First-principles data

Q: What does scalar-relativistic Hartree-Fock give for the K + Nb system (two neutral atoms in free space) (lowest potential curve found, separated-atom asymptote set to zero) (remark: not checked against measurements)?
A: The interaction energy (2 Å apart) is 4.457 eV, the interaction energy (2.2 Å apart) is 2.660 eV, the interaction energy (2.4 Å apart) is 1.698 eV and the interaction energy (2.6 Å apart) is 1.096 eV.

Q: What does scalar-relativistic CCSD(T) give for the F + Tc system (two neutral atoms in free space) (lowest potential curve found, separated-atom asymptote set to zero) (remark: not checked against measurements)?
A: The interaction energy (0.3 Å apart) is 2989.6 eV, the interaction energy (0.35 Å apart) is 2033.0 eV, the interaction energy (0.4 Å apart) is 1439.3 eV, the interaction energy (0.45 Å apart) is 1051.3 eV, the interaction energy (0.5 Å apart) is 779.6 eV and the interaction energy (0.6 Å apart) is 424.2 eV.

Task: estimate the scalar-relativistic CCSD(T) result for an isolated pair of neutral N and W atoms (lowest electronic state found, relative to the separate atoms) (remark: not checked against measurements).
Answer: interaction energy (0.2 Å apart) 8162.7 eV, interaction energy (0.25 Å apart) 4983.6 eV, interaction energy (0.3 Å apart) 3244.0 eV, interaction energy (0.35 Å apart) 2176.1 eV, interaction energy (0.4 Å apart) 1497.6 eV and interaction energy (0.45 Å apart) 1060.6 eV

Q: What does scalar-relativistic CCSD(T) give for the N + Cd system (two neutral atoms in free space) (lowest potential curve found, separated-atom asymptote set to zero) (remark: not checked against measurements)?
A: The interaction energy (1 Å apart) is 51.80 eV, the interaction energy (1.1 Å apart) is 33.17 eV, the interaction energy (1.2 Å apart) is 21.27 eV, the interaction energy (1.3 Å apart) is 13.56 eV, the interaction energy (1.4 Å apart) is 8.546 eV and the interaction energy (1.5 Å apart) is 5.325 eV.

Q: What does scalar-relativistic MP2 give for an isolated pair of neutral H and Pt atoms (lowest electronic state found, relative to the separate atoms) (remark: not checked against measurements; lacks spin-orbit coupling, which matters here)?
A: The interaction energy (0.45 Å apart) is 179.9 eV, the interaction energy (0.5 Å apart) is 130.4 eV, the interaction energy (0.6 Å apart) is 70.15 eV, the interaction energy (0.7 Å apart) is 38.18 eV, the interaction energy (0.8 Å apart) is 20.29 eV and the interaction energy (0.9 Å apart) is 9.890 eV.

Task: estimate the scalar-relativistic Hartree-Fock result for the Te + Ta system (two neutral atoms in free space) (lowest potential curve found, separated-atom asymptote set to zero) (remark: not checked against measurements; lacks spin-orbit coupling, which matters here).
Answer: interaction energy (1.8 Å apart) 10.99 eV, interaction energy (2 Å apart) 3.089 eV and interaction energy (2.2 Å apart) -0.420 eV

Q: What does scalar-relativistic PBE0 give for the Xe + Os system (two neutral atoms in free space) (lowest potential curve found, separated-atom asymptote set to zero) (remark: not checked against measurements; lacks spin-orbit coupling, which matters here)?
A: The interaction energy (2 Å apart) is 4.820 eV, the interaction energy (2.2 Å apart) is 2.065 eV, the interaction energy (2.4 Å apart) is 1.126 eV, the interaction energy (2.6 Å apart) is 0.533 eV, the interaction energy (2.8 Å apart) is 0.276 eV and the interaction energy (3 Å apart) is 0.159 eV.

Task: estimate the scalar-relativistic CCSD(T) result for the F + Ge system (two neutral atoms in free space) (lowest potential curve found, separated-atom asymptote set to zero) (remark: not checked against measurements).
Answer: interaction energy (0.45 Å apart) 784.0 eV, interaction energy (0.5 Å apart) 573.0 eV, interaction energy (0.6 Å apart) 325.3 eV, interaction energy (0.7 Å apart) 196.1 eV, interaction energy (0.8 Å apart) 118.0 eV and interaction energy (0.9 Å apart) 67.39 eV

Q: What does scalar-relativistic ωB97M-V give for the Be + I system (two neutral atoms in free space) (lowest potential curve found, separated-atom asymptote set to zero) (remark: not checked against measurements)?
A: The interaction energy (0.45 Å apart) is 651.5 eV, the interaction energy (0.5 Å apart) is 495.4 eV, the interaction energy (0.6 Å apart) is 293.5 eV, the interaction energy (0.7 Å apart) is 179.3 eV, the interaction energy (0.8 Å apart) is 114.1 eV and the interaction energy (0.9 Å apart) is 75.52 eV.

Q: What does scalar-relativistic Hartree-Fock give for an isolated pair of neutral Ca and Sc atoms (lowest electronic state found, relative to the separate atoms) (remark: not checked against measurements)?
A: The interaction energy (0.5 Å apart) is 904.8 eV, the interaction energy (0.6 Å apart) is 545.2 eV, the interaction energy (0.7 Å apart) is 335.6 eV, the interaction energy (0.8 Å apart) is 206.8 eV, the interaction energy (0.9 Å apart) is 133.9 eV and the interaction energy (1 Å apart) is 92.58 eV.

Q: What does scalar-relativistic MP2 give for the Mo + La system (two neutral atoms in free space) (lowest potential curve found, separated-atom asymptote set to zero) (remark: not checked against measurements; far from CCSD(T), as second order isn't enough)?
A: The interaction energy (1.6 Å apart) is 11.59 eV, the interaction energy (1.8 Å apart) is 0.436 eV and the interaction energy (2 Å apart) is -3.299 eV.

Q: What does scalar-relativistic Hartree-Fock give for an isolated pair of neutral Co and Bi atoms (lowest electronic state found, relative to the separate atoms) (remark: not checked against measurements; lacks spin-orbit coupling, which matters here)?
A: The interaction energy (1 Å apart) is 203.1 eV, the interaction energy (1.1 Å apart) is 133.0 eV, the interaction energy (1.2 Å apart) is 87.66 eV, the interaction energy (1.3 Å apart) is 58.73 eV, the interaction energy (1.4 Å apart) is 39.36 eV and the interaction energy (1.5 Å apart) is 26.73 eV.

Task: estimate the scalar-relativistic r2SCAN result for an isolated pair of neutral He and S atoms (lowest electronic state found, relative to the separate atoms) (remark: not checked against measurements).
Answer: interaction energy (0.6 Å apart) 63.85 eV, interaction energy (0.7 Å apart) 35.79 eV, interaction energy (0.8 Å apart) 20.32 eV, interaction energy (0.9 Å apart) 11.79 eV, interaction energy (1 Å apart) 7.118 eV and interaction energy (1.1 Å apart) 4.579 eV

Task: estimate the scalar-relativistic MP2 result for the Te + La system (two neutral atoms in free space) (lowest potential curve found, separated-atom asymptote set to zero) (remark: not checked against measurements).
Answer: interaction energy (0.4 Å apart) 7249.8 eV, interaction energy (0.45 Å apart) 5185.4 eV, interaction energy (0.5 Å apart) 3785.8 eV, interaction energy (0.6 Å apart) 2072.6 eV, interaction energy (0.7 Å apart) 1249.6 eV and interaction energy (0.8 Å apart) 791.5 eV

Task: estimate the scalar-relativistic PBE0 result for the N + Os system (two neutral atoms in free space) (lowest potential curve found, separated-atom asymptote set to zero) (remark: not checked against measurements).
Answer: interaction energy (0.5 Å apart) 794.6 eV, interaction energy (0.6 Å apart) 435.8 eV and interaction energy (0.7 Å apart) 240.7 eV

Q: What does scalar-relativistic ωB97M-V give for the Sc + Mo system (two neutral atoms in free space) (lowest potential curve found, separated-atom asymptote set to zero) (remark: not checked against measurements)?
A: The interaction energy (0.25 Å apart) is 9244.5 eV, the interaction energy (0.3 Å apart) is 6140.9 eV, the interaction energy (0.35 Å apart) is 4182.5 eV, the interaction energy (0.4 Å apart) is 2893.9 eV, the interaction energy (0.45 Å apart) is 2074.8 eV and the interaction energy (0.5 Å apart) is 1528.7 eV.